First-principles data

Q: What does r2SCAN+rVV10 give for NbSi(001) surface [P2_13] (5.0 Å film)?
A: The electronic DOS in a window of about ±0.2 eV centered on the Fermi energy is 0.673 states/eV per atom.

Q: What does rVV10 give for a two-dimensional (2D) nanosheet of SSb2Te2 [R-3m] (1 layer)?
A: The valence band maximum below the vacuum level is 5.20 eV.